DFT results

C₈H₈N₂Se₂ (C2/c, #15), at a pressure of 3 GPa by rVV10 (remark: doubtful) → hole effective mass m_h* harmonically averaged over directions 1.782 m_e
C10H10Br2N2 (P-1) by HISS → calculated smallest direct gap 2.531 eV, hole effective mass m_h* harmonically averaged over directions 4.130 m_e
VSi₂C₃ (Cm, #8) by optB86b-vdW → magnetization M 0.1 μB/atom
zinc-blende SiGe (F-43m), -1% uniaxial strain along [001] by PET-OMat-S (machine-learned potential) → strain energy per atom 0.621 meV/atom, applied uniaxial stress (σ > 0 for tension) -0.951 GPa
ordered AlAs₀.₂₅Sb₀.₇₅ (R3m, #160) by DFT (PBEsol) → elastic stiffness c13 31.33 GPa, elastic stiffness c33 110.8 GPa, elastic stiffness c44 26.87 GPa, ν_VRH 0.273, empirically estimated Vickers hardness 4.587 GPa, polycrystalline longitudinal sound velocity 4.868 km/s
C₁₆H₁₂O₂Se₉ (P1̄, #2), in the C₁₆H₁₂O₂S₉ lattice by PBEsol+D3(BJ) → hole effective mass m_h* harmonically averaged over directions 1.665 m_e
MoSn2S4Se2 (C2/m) by PET-OMAD-S (machine-learned potential) (remark: doubtful: it includes the strain energy of another functional's geometry) → formation energy -0.4 eV atom⁻¹
AuBiO2 (C2/m) by SevenNet-l3i5 (machine-learned potential) → shear modulus (VRH average) 14.37 GPa, Young's modulus (Voigt–Reuss–Hill average) 38.64 GPa, ν_VRH 0.344, polycrystalline longitudinal sound velocity 2.503 km/s, transverse acoustic velocity v_T in polycrystalline form 1.220 km/s, Debye temperature Θ_D from the average sound velocity 153.4 K
MnNiGa (P6₃/mmc, #194) by DFT (r2SCAN) (remark: doubtful) → formation energy -0.4 eV atom⁻¹
C₆H₈I₄Hg₂N₂ (P1̄, #2) by rVV10 → bulk modulus K 12 GPa
W2Fe3As (P63/mmc), spins parallel by PBEsol+SOC → magnetization M 0.6 μB/atom
MoPt₂S₆ (C2/m, #12) by MS-PBEl → magnetization M 0.2 μB/atom